Simulation summary

| compound | symmetry | system | method | remark | result | measured |
|---|---|---|---|---|---|---|
| rhombohedral AlGa₄NP₄ | R3m | - | DFT-r2SCAN | - | volume per atom 18.2 A^3/atom | - |
| trigonal V₃NbAl₂N₂ | P3m1 | - | DFT-PBEsol | - | volume per atom 12.0 A^3/atom | - |
| tetragonal BaAuGe₃ | I4mm | - | DFT-r2SCAN | - | mass per unit volume 8.078 g cm⁻³; average distance from each atom to its closest neighbor 2.792 angstrom; unit-cell parameter a 4.689 angstrom; c lattice constant 10.33 angstrom; mean distance d_avg of the 5 nearest atoms from the Au site 2.626 angstrom | - |
| monoclinic Sr₂SnH₈ | C2/m | - | DFT-PBEsol | - | median photon energy of the optical transitions 5.816 eV | - |
| tetragonal TaCo₂Al₅ | I4/mmm | - | EAM (force field) | doubtful: it relaxed to a cell whose proportions differ from the given one's by over 8% | lowest zone-centre optic mode frequency (negative when imaginary) 92.45 cm⁻¹ | - |
| rhombohedral Ag₃Cu₃Al | R3m | - | EAM (force field) | - | VRH shear modulus G 34.64 GPa; polycrystalline Young's modulus (Hill) 94.32 GPa; elastic constant C11 175.3 GPa; elastic constant C12 89.14 GPa; elastic constant C13 79.46 GPa; elastic constant C33 173.7 GPa | - |
| tetragonal Au₂CuPbSe₄ | I4̄2m | - | DFT-HSE06 | - | volume per atom 25.9 A^3/atom | - |
| monoclinic FeNO₄ | C2 | - | mBEEF | - | maximum site-projected spin moment 4.041 μ_B | - |
| AlB2-type HfB₂ | - | - | DFT-r2SCAN | - | E_form -1.08 eV per atom | formation enthalpy -336.6 kJ/mol, or -1.163 eV/atom (hexagonal, 298 K) |
| C2N2S2Se | Pnma | - | HSE06+D3(BJ) | - | computed lowest direct bandgap 3.596 eV; mh* (harmonic average over directions) 2.114 m0 | - |
| monoclinic Ga₂AlP₃ | Cm | (010) biaxial strain, ε∥ = +2%, ε⊥ = 0 | DFT-PBEsol | - | computed lowest direct bandgap 1.331 eV | - |
| orthorhombic ZnHg₃Te₄ | Amm2 | - | DFT-HSE06 | - | computed lowest direct bandgap 0.324 eV | - |